Computed values

r2SCAN gives Ba2Pd7ZnP3 (space group I-4m2) a Ba 5p orbital occupancy per atom of 6.0, a centroid of the occupied Ba 5p PDOS (E_F = 0) of -12.78 eV, a Pd 4d orbital occupancy per atom of 9.4, a centroid of the occupied Pd 4d PDOS (E_F = 0) of -2.89 eV, a Zn 3d orbital occupancy per atom of 10 and a centroid of the occupied Zn 3d PDOS (E_F = 0) of -6.98 eV. r2SCAN+U gives Sr2YbMoO6 (space group P2_1/c) an Yb 5d orbital occupancy per atom of 1.2, an Yb 5d-band center vs. VBM (occupied states) of -4.20 eV, an Yb 4f orbital occupancy per atom of 13.2, an Yb 4f-band center vs. VBM (occupied states) of -1.63 eV, a Mo 4d orbital occupancy per atom of 3.5 and a Mo 4d-band center vs. VBM (occupied states) of -5.21 eV.